Task: estimate the optB86b-vdW result for an AbC BcA-stacked parallel HfS2 bilayer (stacking listed bottom to top, anions in uppercase) (remark: not checked against measurements; sensitive to the choice of valence shells).
Answer: E_rel (reference: AbC AbC stacking) 24.93 meV per unit cell and interlayer separation measured between the facing planes of atoms 3.101 Å